We ran BEEF-vdW on rev-vdW-DF2 geometries on an ordered monolayer of the aminosilane C12H29NSi (O-H* + R-SiMe2(NMe2) → O-SiMe2R* + HNMe2, R = octyl) on Si(111), with one OH on each top Si atom (2.61 molecules per nm², 1 per cell) (remark: not checked against measurements) and found that its reaction energy per molecule (from the uncoated surface and the gas, negative if favourable) is -1.13 eV. When an ordered monolayer of the thiol C6H6S (R-SH → RS* + H*, R = phenyl, H* on a surface anion) on clean rutile GeO2(110) (grafting density 4.2 molecules/nm², 3 per simulation cell) is calculated with optB88-vdW on rev-vdW-DF2 geometries (remark: not checked against measurements; sensitive to the slab's thickness; not every molecule is bonded to the surface; protons moved, so the layer isn't quite the equation's product), the reaction energy per molecule (from the uncoated surface and the gas, negative if favourable) is -1.51 eV.